Formula & Space group & System & Functional & Formation energy E$_f$ [eV] \\
\hline
SiGe & C2 & neutral Ge vacancy (site 2 of 3), 30-atom cell, Ge-rich & DFT-r2SCAN & 3.52 \\
IrSr$_6$Ba$_8$ & R$\bar{3}$, rhombohedral & neutral strontium monovacancy, pure-element reservoirs, 30-atom supercell & DFT-r2SCAN & 0.98 \\